Simulation summary

We ran DFT-PBEsol on a single Ru adatom on two layers of pseudomorphic Nb on Ta(110) (remark: the same calculation in r2SCAN+rVV10 missed its lab check on metal adatoms; the added element's arrangement is assumed) and found that its atomic adsorption energy with respect to the isolated atom (negative means binding) is -7.132 eV.

We ran harmonic transition-state theory on RPBE//rev-vdW-DF2 on TaNBr3_ad + H_ad → TaNBr2_ad + HBr_ad on TaN(10-11) (ε phase, N-terminated) (remark: only an estimate, as no saddle converged) and found that its log10(k_f/s⁻¹) at 200 °C, per site at unit coverages is -9.9, its log10(k_f/s⁻¹) at 300 °C, per site at unit coverages is -5.7, its log10(k_f/s⁻¹) at 400 °C, per site at unit coverages is -2.8 and its log10 of the backward rate constant in site⁻¹ s⁻¹ at 300 °C and unit coverages is 11.0.

We ran DFT (r2SCAN) on Se replacing N in beta-Si3N4 (3-coordinate N site, mean N–Si bond length 1.73 Å, spin-only moments 1 μB (charge +2) and 0 μB (charge +1), charge +1 in a higher-lying local minimum) (remark: one charge would lose its carrier to a band; such barriers missed their lab check, and real ones can be far lower) and found that its classical thermal barrier for hole capture from the 1D configuration-coordinate model, starting charge state +1 is 0.24 eV.

We ran DFT (r2SCAN) on O-deficient site (V_O) with added N close to the a-SiO2/a-InGaZnO4 interface (3.3 angstroms inside the InGaZnO4 (amorphous) from interface 1) (remark: one site in one model; one charge is only metastable; the glass itself may hold the carrier; includes a wider rearrangement of the stack; an unsure charge correction; its depth differs with its charge; the same calculation in HSE06 missed its lab check) and found that its thermodynamic charge-state transition energy (+3/+2) measured from the valence band top of amorphous InGaZnO4 is 1.57 eV.